ordered Hf$_{0.5}$Zr$_{0.5}$O$_{2}$ (Pc, No. 7), diffusion of interstitial C, ordered ferroelectric, doubly negative / DFT-r2SCAN / ΔE$_{m}$ ([1 0 0] direction): 1.27 eV / activation barrier for migration along the (0 1 0) plane (upper bound): 1.49 eV / upper bound on the 3D migration barrier: 2.17 eV
monoclinic SrIrO$_{3}$, migration of the O vacancy, path: the easiest / r²SCAN on a learned potential's paths / migration barrier: 1.82 eV
Y$_{3}$Al$_{5}$O$_{12}$ (Ia$\bar{3}$d, No. 230), diffusion of interstitial S, garnet, doubly positive / DFT-HSE06 / migration barrier in all three dimensions: 1.41 eV
ZnTe (F$\bar{4}$3m, No. 216), Zn-vacancy-assisted migration of Zn-site Ni, zinc-blende, doubly negative, unpaired electrons: 2 / DFT-r2SCAN / migration barrier in all three dimensions: 1.22 eV / maximum saddle-point energy of jumps in which the solute moves: 0.98 eV
Ca2Ti7O16 (R-3), O migration by the vacancy mechanism, charge: -2, path: the easiest / r²SCAN on a learned potential's paths / migration barrier: 1.39 eV
ZnS (F$\bar{4}$3m, No. 216), S-vacancy-assisted migration of S-site Cl, zinc-blende, triply positive / DFT-r2SCAN (remark: The guest and the vacancy have formal charges of one sign, so they may repel, and be kept together only by the definition) / migration barrier in all three dimensions: 1.59 eV / maximum saddle-point energy of jumps in which the solute moves: 0.72 eV
GaSb, diffusion of interstitial Ar, zinc-blende, net charge 0 / DFT-r2SCAN / migration energy for three-dimensional diffusion: 1.27 eV
SnO$_{2}$ (P4$_{2}$/mnm, No. 136), diffusion of interstitial Be, rutile, doubly positive / DFT-HSE06 / ΔE$_{m}$ ([0 0 1] direction): 0.78 eV
GaAs, S migration by the vacancy mechanism, zinc-blende, on As's site, paired with a vacancy of As, charge -2 / RPA+ on HSE06's orbitals (remark: The program warned of gap_may_close; this method missed its lab check) / migration energy for three-dimensional diffusion: 3.08 eV
La$_{3}$YO$_{6}$ (Ia$\bar{3}$, No. 206), diffusion of interstitial La, ion charge: 3, path: the easiest / r²SCAN on a learned potential's paths / migration barrier: 1.06 eV
gamma-In$_{2}$Se$_{3}$ (P6$_{1}$, No. 169), diffusion of interstitial Se, path: the easiest / HSE06 on a learned potential's paths / migration barrier: 0.37 eV
GaN, migration of the Ga vacancy, wurtzite, triply negative / DFT-r2SCAN (remark: not checked against measurements) / migration barrier for the second-shortest hop (3.18 Å): 2.06 eV
ZrO$_{2}$ (P2$_{1}$/c, No. 14), Zr-vacancy-assisted migration of Zr-site Si, monoclinic, net charge -4 / DFT-r2SCAN / (0 1 $\bar{1}$) in-plane migration barrier: 4.53 eV / maximum saddle-point energy of jumps in which the solute moves: 4.19 eV / upper bound on the 3D migration barrier: 4.65 eV
MoS$_{2}$ (P6$_{3}$/mmc, No. 194), S-vacancy-assisted migration of S-site Se, bulk 2H, net charge 0 / DFT-HSE06 (remark: At the highest saddle the closed shell isn't the lowest electronic state; If the spin changes on the way, to 2 unpaired electrons, the barrier in r2SCAN could be as low as 2.49 eV; If the spin changes on the way, to 2 unpaired electrons, the barrier in HSE06 could be as low as 2.41 eV) / (0 0 1) in-plane migration barrier: 2.82 eV / maximum saddle-point energy of jumps in which the solute moves: 2.51 eV
AlAs, diffusion of interstitial Ar, zinc-blende, net charge 0 / RPA+ on HSE06's orbitals / migration energy for three-dimensional diffusion: 1.21 eV
Sc$_{2}$O$_{3}$ (Ia$\bar{3}$, No. 206), Sc-vacancy-assisted migration of Sc-site Ge, bixbyite, doubly negative / DFT-r2SCAN / migration barrier in all three dimensions: 2.31 eV / maximum saddle-point energy of jumps in which the solute moves: 2.28 eV
SiC, Si-vacancy-assisted migration of Si-site Bi, 4H, doubly negative, unpaired electrons: 1 / RPA+ on HSE06's orbitals (remark: The program warned of gap_may_close and lost_moment; this method missed its lab check) / activation energy for migration in the (0 0 1) plane: 3.43 eV
BN (F$\bar{4}$3m, No. 216), diffusion of interstitial In, zinc-blende, singly positive / DFT-HSE06 / migration barrier in all three dimensions: 6.42 eV
Ru (P6$_{3}$/mmc, No. 194), Ru-vacancy-assisted migration of Ru-site Zr, hcp / DFT-r2SCAN / migration barrier in all three dimensions: 2.58 eV / maximum saddle-point energy of jumps in which the solute moves: 0.43 eV / diffusional activation energy: 4.98 eV / vacancy formation energy: 2.89 eV / vacancy–solute binding energy (positive values indicate attraction): 0.49 eV
GeO$_{2}$, migration of the Ge vacancy, rutile, net charge -4 / RPA+ on r²SCAN's orbitals (remark: not checked against measurements) / energy barrier of the shortest elementary jump (2.87 Å): 2.06 eV
HfO$_{2}$, Hf-vacancy-assisted migration of Hf-site Ti, monoclinic, net charge -4 / DFT-r2SCAN (remark: this method missed its lab check) / barrier height for migration in the [0 0 1] direction: 2.37 eV
Cu (Fm-3m), F migration by the interstitial mechanism, fcc / DFT-r2SCAN / migration barrier in all three dimensions: 0.20 eV
CoRu$_{7}$ (P$\bar{6}$m2, No. 187), migration of the Ru vacancy, path: the easiest / r²SCAN on a learned potential's paths / migration barrier: 1.92 eV
Si, B migration by the interstitial mechanism, diamond-cubic, charge +1 / DFT-HSE06 / migration energy for three-dimensional diffusion: 0.74 eV